Simulation summary

Formula & Symmetry & Functional & Formation energy [eV per atom] \\
\hline
thortveitite-type In$_2$O$_7$Si$_2$ & - & r2SCAN+rVV10 & -2.56 \\
tetragonal BeIr$_2$Si & P4/mmm, tetragonal & GGA-PBEsol & -0.63 \\
orthorhombic InLa$_3$Se$_6$ & P2$_1$2$_1$2, orthorhombic & r²SCAN & -1.94 \\
rhombohedral Cr$_2$MgO$_7$ & R$\bar{3}$m, rhombohedral & r²SCAN & -2.03 \\